Simulation summary

| formula | symmetry | method | result |
|---|---|---|---|
| Ge2NiPt3 | Ibam, #72 | r2SCAN | avg. Bader vol. (Ni) 10.8 Å³; avg. Bader vol. (Pt) 18.1 Å³; avg. Bader vol. (Ge) 11.8 Å³ |
| LaNi2P2Sc | P-3m1, #164 | r2SCAN | avg. Bader vol. (La) 20.8 Å³; avg. Bader vol. (Sc) 10.4 Å³; avg. Bader vol. (Ni) 14.4 Å³; avg. Bader vol. (P) 20.2 Å³ |
| La2O5S2Ti2 | I4/mmm, #139 | r2SCAN | avg. Bader vol. (La) 17.7 Å³; avg. Bader vol. (Ti) 7.6 Å³; avg. Bader vol. (O) 15.0 Å³; avg. Bader vol. (S) 24.6 Å³ |
| HfSiZr | Ima2, #46 | r2SCAN | avg. Bader vol. (Hf) 18.8 Å³; avg. Bader vol. (Zr) 16.9 Å³; avg. Bader vol. (Si) 21.1 Å³ |